Calculated properties

## CdCuHfO6Sn [R3, #146]
DFT-PBEsol results
remark: doubtful: the cell and its end members may not have kept one structure
excess enthalpy over a mechanical mixture of R3 CuCdSn<sub>2</sub>O<sub>6</sub> and R3 CuCdHf<sub>2</sub>O<sub>6</sub>: 17.76 meV/atom